r2SCAN gives LuUO4 (space group P4/mmm) a shear modulus of 88 GPa and a Young's modulus of 231 GPa.